Calculated properties

| formula | space group | case | functional | remark | result |
|---|---|---|---|---|---|
| trigonal ordered Mg0.5Cd0.5Te | P3m1 | - | WC | doubtful: it includes the strain energy of another functional's geometry | formation energy -0.57 eV/atom |
| orthorhombic CsCNO(0 1 0) slab | Pnma | 9.6 Å film | HSE06@PBE | - | ionization potential 6.50 eV |
| rhombohedral ordered CdI1.5Cl0.5 | R-3m | 2D slab, 2 layers | HSE06@PBE | - | calculated smallest direct gap 2.961 eV |
| scheelite ZrGeO4 | - | neutral Zr vacancy defect (VZr), 24-atom cell, from the pure elements | PBEsol | doubtful | formation energy 17.10 eV |
| monoclinic ordered SnS1.5Se0.5 | Pm | 2D slab, 2 layers | SCAN | - | calculated smallest direct gap 1.326 eV |
| orthorhombic GaB2N3(1 0 0) slab | Imm2 | 4.1 Å film | HSE06@PBE | - | electron affinity 4.26 eV |
| ordered Hf0.75Zr0.25Se2 | - | 2D slab | r2SCAN | - | ionization potential 5.95 eV |
| tetragonal Ga2AlPAs2 | I-4m2 | neutral Ga vacancy defect (VGa), under +2% of biaxial strain in the (001) plane (on the ordered crystal's own axes), 30-atom cell | RPBE | doubtful: the moment doesn't fit the electron count, so bands are partly filled on this k-mesh | calculated widest gap near the Fermi level 0.845 eV; calculated gap between filled and empty levels 0.000 eV |
| rhombohedral FePt2Ni4(11-20) slab | R-3m | 4.0 Å film | SevenNet-l3i5 (machine-learned potential) | - | surface energy 1.80 J/m2 |
| triclinic Ta5NbO15 | P1 | - | r2SCAN+D3(BJ)-ATM | - | electron effective mass 2.75 m_e |
| hexagonal WSeTe | P63mc | 2D slab, 1 layer | LDA | - | hole mass (harmonic mean over directions) 0.519 m_e |
| orthorhombic WGeSi | Fmm2 | - | PBE | - | formation energy -0.11 eV/atom |
| orthorhombic ordered RuGe0.5Si0.5(0 1 0) slab | Pmn21 | 11.7 Å film | PBEsol | - | surface energy 2.21 J/m2 |
| SnSiGe2 | R3m | - | rSCAN | - | density of states within about 0.4 eV of the Fermi level 0.043 states/eV per atom |
| rhombohedral InAlO3(11-20) slab | R3m | 6.5 Å film | WC | - | ionization potential 6.56 eV |
| pyrite-type CuS2 | - | Cl incorporated on the S sublattice (ClS), 1 in 16 | MS2 | - | density of states within about 0.4 eV of the Fermi level 0.488 states/eV per atom |
| monoclinic Bi3SbTe6 | Cm | 2D slab, 1 layer | PBE+D4 | doubtful | electron affinity 4.35 eV |
| tetragonal ordered Ta0.5Nb0.5C(1 1 0) slab | P4/mmm | 4.4 Å film | PBEsol | - | mean distance to the nearest neighbour 2.135 Å; distance between the film's outermost nuclei 2.293 Å; shortest distance between two atoms 2.117 Å |
| tetragonal Al5N3As2(1 0 0) slab | I-4m2 | 3.5 Å film | vdW-DF | - | electron affinity 3.37 eV |
| monoclinic ordered Hf0.5Zr0.5O2(0 0 1) slab | P21/c | 10.7 Å film | vdW-DF2 | doubtful: it includes the strain energy of another functional's geometry | surface energy 1.48 J/m2 |
| orthorhombic TiIrSi2 | Pmc21 | neutral Ir vacancy defect (VIr), 32-atom cell, from the pure elements | r2SCAN | - | formation energy 1.78 eV |
| SnSi2Ge3 | I-4m2 | (100) surface, 4.0 Å film, hydrogen-capped | HSE06 | - | electron affinity 2.90 eV |
| InAl6P5As2 | Imm2 | neutral P vacancy (site 1 of 5), 28-atom cell, from the pure elements | PET-OMat-S (machine-learned potential) | - | formation energy 3.84 eV |
| InSbTe3 | - | Pb incorporated on the Sb sublattice (PbSb) in a sheet, 25% Pb | PBEsol | - | height between the outermost atoms 7.201 Å; mean distance from the doped site to its 6 nearest neighbours 3.129 Å; change in area per atom -0.905 % |